At the r2SCAN meta-GGA level, Sr3B2N4 [Pm-3m] shows an average LO phonon energy of 45 meV.
At the r2SCAN+rVV10 level, cubic EuCsCl3 shows a ΔH_f of -2.62 eV/atom.
According to r2SCAN meta-GGA, SrPt2O6 (strontium platinum oxide) [P-31m] (evaluated at temperature T = 300 K) has a phonon frequency below which 50% of the heat is carried of 62 cm-1 and a phonon frequency below which 90% of the heat is carried of 181 cm-1.
At the r2SCAN meta-GGA level, YB3O6 [Ibam] shows a strongest IR peak position of 1379 cm-1, an I_IR of the strongest band of 2265 km/mol, a total infrared intensity of 10054 km/mol and a max. polar LO freq. of 1544 cm-1.
According to r2SCAN meta-GGA, delafossite AgRhO2 [R-3m] (at 300 K) has a wavenumber below which modes carry 50% of the heat in a polycrystal with 100 nm grains of 154 cm-1 and a wavenumber below which modes carry 90% of the heat in a polycrystal with 100 nm grains of 269 cm-1.
According to r2SCAN+SOC, holes in CuLaBaTe2Se [Cmcm] (remark: The undoped crystal's own electrons and holes change the coefficient by 10 μV/K or more up to 10¹⁸ per cm³ at 900 K, and the second set's often at heavier doping and lower temperature too. Those values hang on the gap, and on giving electrons and holes the same relaxation time. r2SCAN usually makes a gap too narrow. HSE06 gives these bands a gap of 1.22 eV) has a S at carrier concentration 1e+18 cm⁻³ and T = 600 K of 587 μV K⁻¹, a S at carrier concentration 1e+19 cm⁻³ and T = 600 K of 391 μV K⁻¹, a S at carrier concentration 1e+20 cm⁻³ and T = 600 K of 210 μV K⁻¹ and a S at carrier concentration 1e+21 cm⁻³ and T = 600 K of 79 μV K⁻¹.
According to r2SCAN+SOC, BiZnInS4 (bismuth zinc indium sulfide) [Imma] (remark: The undoped crystal's own electrons and holes change the coefficient by 10 μV/K or more up to 10¹⁹ per cm³ at 900 K, and the second set's often at heavier doping and lower temperature too. Those values hang on the gap, and on giving electrons and holes the same relaxation time. r2SCAN usually makes a gap too narrow. HSE06 gives these bands a gap of 1.20 eV) has a ratio of electrical conductivity to relaxation time at 600 K without doping of 0.0038 ×10¹⁸ per Ω m s and a ratio of electrical conductivity to relaxation time at 900 K without doping of 0.089 ×10¹⁸ per Ω m s.
At the HSE06+SOC level, holes in Ag2AlBO4 [I-4] (remark: The holes are so heavy that they may hop rather than move in bands, which the calculation assumes) shows a S at carrier concentration 1e+18 cm⁻³ and T = 600 K of 866 μV K⁻¹, a S at carrier concentration 1e+19 cm⁻³ and T = 600 K of 668 μV K⁻¹, a S at carrier concentration 1e+20 cm⁻³ and T = 600 K of 470 μV K⁻¹ and a S at carrier concentration 1e+21 cm⁻³ and T = 600 K of 270 μV K⁻¹.
According to r2SCAN meta-GGA, CuPt-ordered GaInP2 [R3m] has a strongest IR peak position of 313 cm-1, an I_IR of the strongest band of 646 km/mol, a total infrared intensity of 1471 km/mol and a max. polar LO freq. of 380 cm-1. When Ga0.5In0.5P (R3m) is measured, the zone-centre LO phonon is 360 cm⁻¹ (film, InP-like LO mode, spontaneously ordered alloy, approximate, Raman scattering).
According to r2SCAN meta-GGA, NaBiF6 (sodium bismuth fluoride) [R-3] has an energy above the convex hull of 0.0 meV per atom, a cohesive energy of 3.42 eV/atom, a ρ of 4.59 g/cc and a ΔE_f with SOC of -2.274 eV/atom.
According to HSE06 hybrid DFT, NASICON-type AgZr2P3O12 has an electronic dielectric constant of 2.88, a refractive index of 1.70, a linear birefringence of 0.033, a below-gap reflectance of 0.067 and an electronic polarisability of 23.8 Å³ per formula unit.
According to r2SCAN meta-GGA, Ta3S4 [P63/m] has an average phonon frequency of the Ta atoms of 137 cm-1 and an average phonon frequency of the S atoms of 305 cm-1.